Simulation summary

compound  space group  case  functional  remark  result
cadmium-doped wurtzite ZnO (25% of cation sites)  -  (0001)-oriented film at 0% biaxial strain, single Zn36Cd12O48 special quasirandom structure, monodomain  r2SCAN+rVV10  this method missed its lab check  out-of-plane d33,f of a substrate-clamped film 7.89 pm/V
interstitial Ti in organosilicate glass (SiCOH) with a CH3/Si ratio of 2/3  -  q = +2 e, Fermi level in mid-gap, arithmetic mean over the global-minimum sites of the cells  r2SCAN+rVV10 on r2SCAN geometries  not checked against measurements; the glass is a bond-switching model  insertion energy relative to bulk Ti 1.71 eV; solution energy relative to a free Ti atom -3.16 eV
the aqueous cleavage of the Si-H bond of Si(SiH3)3-H (a cluster model of silicon) by HF  -  2 further explicit waters, etchant at 1 mol/L, an alternative to the lowest path found, direct path with no adduct  ωB97M-V/SMD//B3LYP-D4  this method missed its lab check  Gibbs energy of activation at 25 °C taken as the largest increase from the reactants or any preceding minimum 136.4 kJ mol⁻¹
amorphous In-Ga oxide (In:Ga = 2:1)  -  O atom (bonded to 1 In and 2 Ga; 3.05 Å from the defect) at interstitial H (charge -1; as a hydroxyl; nearest metals Ga at 2.5 Å, In at 2.7 Å, In at 2.8 Å, In at 3.0 Å and In at 3.1 Å)  r²SCAN  such values missed their lab check; a learned potential made the glass; it may ionize in a larger cell; metals trap two of the electrons, and in HSE06 such forms are almost never as stable as charge +1; includes a lasting rearrangement of the glass  nuclear quadrupole coupling constant C_Q of ¹⁷O 5.84 MHz; quadrupolar asymmetry parameter η_Q 0.48
reaction HF* → F* + H* on Al-terminated RuAl(100) precovered with 14.9 F per nm²  -  slab area 1.07 × 10⁻¹⁴ cm² per cell  RPBE//rev-vdW-DF2  not checked against measurements; the surface itself rearranges; the layer rearranges into a higher form than its reference, and a lower one may exist  reaction energy relative to isolated adsorbed species, without coadsorbate interactions -0.31 eV
gallium zinc oxide (amorphous, 1 Ga per 2 Zn)  -  O vacancy holding one H (charge 0; with one electron trapped on metals)  LAK on r2SCAN geometries  not checked against measurements; a learned potential made the glass; such forms are almost never the stable ones; some sites may ionize in a larger cell; some sites aren't minima in HSE06  second-moment width √M_2 of the whole EPR spectrum from In, Ga and H hyperfine couplings (mean value for 24 sites) 63.7 mT; minimum standard deviation of the full EPR spectrum due to In, Ga and H hyperfine coupling among 24 sites 1.4 mT; SD of the complete ESR hyperfine pattern from In, Ga and H (maximum of 24 sites) 135.9 mT; SD (1σ) of the rms width of the whole EPR hyperfine pattern (In, Ga and H nuclei, 24 sites) 47.9 mT
silicon (space group Fd-3m) substitutionally doped with titanium to 7.7×10²⁰ atoms/cm³ (1.56 atomic percent)  -  periodic dopants in charge state q = 0, undoped lattice parameters from r2SCAN, w/o SOC  LAK on r2SCAN geometries  not checked against measurements  shift of the lowest split CBM level upon doping -0.157 eV; fraction of conduction-band-edge spectral weight in the lowest of the split levels 53 %; doping-induced shift of the second-lowest level of the split conduction band edge 0.139 eV; spectral weight of the second-lowest level of the split conduction band edge 20 %; energy change from undoped to doped crystal for the third-lowest sublevel of the conduction band minimum 0.312 eV; spectral weight of the third-lowest level of the split bottom of the conduction band 13 %
reaction Ru(cod)(CO)3* → Ru(CO)3* + cod* on Ru(0001) precovered with 7.5 O per nm²  -  1.59 nm² cell, cod: 1,5-cyclooctadiene  RPBE//rev-vdW-DF2  the barrier may be far too high, as the path may not begin at the reactant's lowest pose; only an estimate, as no saddle converged  transition-state energy referenced to the vapor-phase reactant 0.83 eV; transition-state destabilization relative to the clean surface, both energies referenced to the gas (positive = less stable) -0.05 eV
gaseous Mg(NH2)(NHtBu)  -  name: amido(tert-butylamido)magnesium  B2GP-PLYP-D3(BJ)//ωB97X-D3(BJ)  not checked against measurements  ionization energy without geometry relaxation 7.76 eV; adiabatic IP 7.50 eV; adiabatic EA 0.23 eV; vertical electron detachment energy of the anion 0.81 eV
one Mn adatom on strained Ti(0001) (ε_xx = ε_yy = +3%)  -  -  transition-state theory on r2SCAN+rVV10 with PBEsol's prefactor  not checked against measurements; the search for paths was incomplete; functionals disagree on its spin; only a scale, as the barrier is under 3 kT  single-path hopping rate in the most favorable direction at 25 °C 6.6e+11 s⁻¹; single-path hopping rate in the most favorable direction at 100 °C 8.5e+11 s⁻¹; single-path hopping rate in the most favorable direction at 250 °C 1.1e+12 s⁻¹; single-path hopping rate in the most favorable direction at 400 °C 1.3e+12 s⁻¹
orthorhombic TiSi (titanium monosilicide)  Pnma  (Va(Ti)–N(i)) defect complex  RPBE  not checked against measurements  E_f − E_f,min for N sites, Ti-rich limit bounded by zero native defect formation energy 5.02 eV; E_f − E_f,min for N sites, Si-rich limit bounded by zero native defect formation energy 0.00 eV; ΔE_f relative to the most stable N site (midpoint chemical potentials) 1.82 eV
a bilayer of α-In2Se3-type In2S3 (fourfold side up) on α-In2Se3-type In2S3 (fourfold side down) midway between AbBcA BaCcB and AbBcA CbAaC stacking  -  at +2% biaxial strain, sites lettered from the bottom, anions in capitals  r2SCAN+rVV10  not checked against measurements  total energy relative to the AbBcA BaCcB stacking 25.18 meV per unit cell; d_int (distance between the layers' facing atomic planes) 3.102 Å
Si(100)-(2×1):H (one H per dimer atom)  -  reaction Si-H* + SiH3Me → Si-SiH2Me* + H2 (ligand exchange on a hydrogen-ended surface), simulation box cross-sectional area: 1.18 nm2  transition-state theory on rev-vdW-DF2//r2SCAN+rVV10  not checked against measurements; a lower path may exist  log_10 r for barrier crossing from the gas phase (r in s⁻¹ per unoccupied site, p = 1 Torr, T = 100 °C) -25.8; log_10 r for barrier crossing from the gas phase (r in s⁻¹ per unoccupied site, p = 1 Torr, T = 200 °C) -19.9; log_10 r for barrier crossing from the gas phase (r in s⁻¹ per unoccupied site, p = 1 Torr, T = 300 °C) -16.0; log_10 r for barrier crossing from the gas phase (r in s⁻¹ per unoccupied site, p = 1 Torr, T = 400 °C) -13.2; log10(k/s⁻¹) from the adsorbed state at 100 °C -19.2; log10(k/s⁻¹) from the adsorbed state at 200 °C -12.7
w-aluminum nitride  -  Co(Al) center, charge +1, spin 5/2, about C3v symmetry, nucleus: N with 1 Co at 1.90 Å and 3 Al at 1.92 Å, 1.9 Å from the atom with the most spin, mean of 4 alike  r2SCAN on HSE06 geometries  -  C_Q(¹⁴N) 0.87 MHz; site spin magnetisation (Voronoi-cell integration) 0.375 electrons
reaction of [B(H2PO4)(OH)2(H2O)] with H3PO4 in water to give [B(H2PO4)2(OH)(H2O)] and H2O  -  ligand, in any protonation state: phosphate  ωB97M-V/SMD//B3LYP-D4 with 12 explicit outer waters  not checked against measurements, and ωB97M-V/SMD's mean absolute error on binding constants is 2.5 log units  logarithmic equilibrium constant log K at 25 °C -0.9; ΔG° of reaction at 25 °C 5.3 kJ mol⁻¹
NbI4 + SiCl3I abstraction channel of the gas-phase NbI5 + SiCl3 reaction  -  -  collision theory for hard spheres 5 Å across  not checked against measurements; no saddle was found, and the real rate may be far lower  base-10 logarithm of an upper limit to the limiting high-pressure rate constant k_∞ in cm³ molecule⁻¹ s⁻¹ at 100 °C -9.7; base-10 logarithm of an upper limit to the limiting high-pressure rate constant k_∞ in cm³ molecule⁻¹ s⁻¹ at 200 °C -9.6; base-10 logarithm of an upper limit to the limiting high-pressure rate constant k_∞ in cm³ molecule⁻¹ s⁻¹ at 300 °C -9.6; base-10 logarithm of an upper limit to the limiting high-pressure rate constant k_∞ in cm³ molecule⁻¹ s⁻¹ at 400 °C -9.6
polar Pca2₁ Hf0.5Zr0.5O2 containing Tm on 6.25% of cation sites together with compensating O-site vacancies on 1.56% of O sites  -  stress-free, Hf15Zr15Tm2O63 SQS supercell, one configuration  GGA-PBEsol  -  ⟨ε^S⟩, static relative permittivity 24.0; static dielectric tensor component ε_11 at fixed strain, with 1 along the long axis a 20.9; strain-clamped static dielectric constant ε_bb 25.8; static dielectric tensor component ε_33 at fixed strain, with 3 along the polar axis c 25.2
amorphous InGaZnO_x (In/Ga/Zn molar ratio 4/1/1)  -  In atom (neighbours O at 2.02, 2.03, 2.03 and 2.14 Å; nearest metal In at 3.35 Å; 3.93 Å from the defect) at an O vacancy holding one H (charge 0; as H on metal; the missing O was bonded to 3 In; nearest metals Ga at 2.0 Å, In at 2.3 Å, In at 2.3 Å, In at 2.6 Å and In at 3.7 Å)  r²SCAN  not checked against measurements; a learned potential made the glass; the structure isn't a minimum in HSE06; it may ionize in a larger cell; this method's Ga and In couplings were 30 to 70% too small in two measured radicals; the isotropic part lacks core polarization; this form is never the stable one in HSE06  isotropic hyperfine constant A_iso of ¹¹⁵In 111 MHz; principal ¹¹⁵In hyperfine coupling constant of least magnitude 106 MHz; ¹¹⁵In HFCC (intermediate-magnitude principal component) 106 MHz; ¹¹⁵In A-tensor principal value (largest by absolute value) 122 MHz
amorphous In-Ga-Zn oxide (In:Ga:Zn = 1:4:1)  -  Ga atom (with a share of the trapped electrons; neighbours O at 1.88, 1.89 and 1.93 Å; nearest metal Ga at 2.60 Å; 1.42 Å from the defect) at an O vacancy (charge 0; the missing O was bonded to 3 Ga; nearest metals Ga at 1.4 Å, Ga at 1.7 Å, Ga at 2.4 Å, Ga at 3.5 Å and In at 3.6 Å)  r2SCAN ΔSCF  not checked against measurements; a learned potential made the glass  E_B(Ga 2p) − ⟨E_B(Ga 2p, defect-free film)⟩ -0.49 eV
beta-silicon nitride  -  (Hf(Si)–C(Si)) defect complex, charge +1, spin 1/2, about C1 symmetry, nucleus: Si with 4 N at 1.73 Å, 1.73 Å from the atom with the most spin  r2SCAN on HSE06 geometries  the isotropic part lacks core polarization  ²⁹Si isotropic hf coupling (A_xx + A_yy + A_zz)/3 31.0 MHz; anisotropic ²⁹Si hyperfine constant b (A∥ = a + 2b) 0.49 MHz
N_Si near the SiO2/Si(001) interface  -  Si side of interface 1, 8.9 Å in, site bound to 4 Si  TASK  one site in one model; shallow levels aren't counted  ground-state charge state in the p-type limit (E_F at the Si VBM) 1 e; stable defect charge at the n-type limit of the Si gap (E_F = E_CBM) -1 e
4H-silicon carbide  P63mc  (Ti(Si)–Cl(C)) defect complex, 4H polytype, charge -1, spin 1, on the quasi-cubic site of C and the quasi-cubic site of Si, about Cs symmetry, nucleus: C with 4 Si at 1.87 to 1.89 Å, 4.04 Å from the atom with the most spin, mean of 2 alike  HSE  -  isotropic ¹³C hyperfine coupling constant 7.63 MHz; ¹³C anisotropic hyperfine parameter b (A∥ = a + 2b) 0.45 MHz; site spin magnetisation (Voronoi-cell integration) 0.009 electrons; s-orbital spin population in the atom's PAW sphere 0.002 electrons; N_p↑ − N_p↓ in the atom's PAW sphere 0.004 electrons
MFM capacitor at V = 0 (film: Pca21 Hf0.5Zr0.5O2 (001), both electrodes: TiN (111) with Ti termination)  -  8 cation planes thick, ordered alloy, at +1% biaxial strain, rock-salt TiN strained to fit the film, abrupt single-domain model, polarization counted from cubic fluorite  r2SCAN+rVV10  not checked against measurements  internal electric field along the film normal (positive along the polarization) -0.6 MV/cm
perovskite BaTiO3 with 4 K for Ba and 4 Ta for Ti in 8 formula units  -  one quasi-random cell, stress-free, space group Cc, pseudocubic axes a ≤ b ≤ c  r2SCAN+rVV10  not checked against measurements; the cell is polar, so this may be a frozen ferroelectric's response; includes local shifts around the defects  P_ionic from formal oxidation states 12.1 μC/cm2
vapor-phase conversion of BH(CH3)2 and SiH4 into BH2CH3 and SiH3CH3 by exchange of ligands  -  -  ωB97M-V//ωB97X-D3(BJ)  -  Eckart tunneling correction factor for the highest transition state at 100 °C 1; Eckart tunneling correction factor for the highest transition state at 200 °C 1; Eckart tunneling correction factor for the highest transition state at 300 °C 1; Eckart tunneling correction factor for the highest transition state at 400 °C 1
uncovered (110) face of molybdenum  -  band of the symmetric Si-C stretch of CH3 bonded to Mo and Si (one mode per cell) at the reacting site after the step SiHMe3 → SiMe3* + H*, computational cell 1.1 nm² in area  rev-vdW-DF2  not checked against measurements; the product may have lower forms  per-cell infrared absorption intensity for light polarized normal to the surface 2.5 km/mol
orthorhombic Mo2C (dimolybdenum carbide)  Pbcn  Mn(i) center  PBEsol on r2SCAN geometries  not checked against measurements  heat of solution of Mn from bulk manganese 3.78 eV
W(100) without adsorbates  -  one impact of a neutral 8 eV He atom, projectile launched perpendicular to the surface, aimed to miss top-layer tungsten by 1.87 Å and tungsten 1.5 Å deep by 0.60 Å, 0 K substrate, depths taken from the highest host atom, negative above it  r2SCAN molecular dynamics  one trajectory, not a mean  ΔE_pot at 0.7 fs 0.07 eV; ΔE_pot at 4 fs 0.25 eV; ΔE_pot at 7.4 fs 0.68 eV; ΔE_pot at 10.9 fs 1.57 eV; ΔE_pot at 14.8 fs 3.15 eV; ΔE_pot at 20.7 fs 6.48 eV
monoclinic hafnium oxide  P21/c  (Li(i)–N(O)) defect complex, charge -1, spin 1/2, on the O site with 4 Hf at a mean 2.20 Å, about C1 symmetry, nucleus: N with 1 Li at 2.04 Å and 4 Hf at 2.13 to 2.23 Å, part of the defect, 3.95 Å from the atom with the most spin  r2SCAN on HSE06 geometries  this charge is never the stable one; in a test radical the isotropic part was over 25% off the all-electron value  isotropic part of the nitrogen-14 hyperfine tensor -0.38 MHz; axial part b of the ¹⁴N hyperfine interaction (A∥ = a_iso + 2b) 0.09 MHz
aqueous [Ir(C3H4N2)(H2O)5]³⁺  -  octahedral, singlet, ligand bound by 1 ring N, protonated at ring N; ligand, in any protonation state: imidazole  ωB97M-V/SMD//B3LYP-D4 with no outer waters  -  IAO-derived charge on the iridium atom 1.36 e; intrinsic atomic orbital charge on the imidazole ligand 0.37 e; mean IAO partial charge on the H₂O ligands 0.25 e; IAO partial charge of the most positively charged hydrogen atom 0.457 e
hydroxylated α-Al2O3(0001) (15.3 bridging OH/nm²)  -  band of the antisymmetric Mo-Cl stretch of Cl bonded to Mo (2 modes per cell) at the reacting site before the step O-MoCl4* + H2O → O-MoCl3(OH)* + HCl (earlier: MoCl5 binds at O-H and loses Cl as HCl), computational cell 1.4 nm² in area  rev-vdW-DF2  -  mean bond length ⟨r⟩ of the stretching bonds 2.335 Å
fourth intermediate in the aqueous cleavage of the Si-N bond of SiF3-NHSi(OH)3 (a cluster model of silicon nitride) by water (helped by H3PO4)  -  3 further explicit waters, etchant at 1 mol/L, associative path; at this point: adduct  B3LYP-D4/C-PCM  -  internuclear distance of the scissile Si–N bond to the leaving group 1.995 Å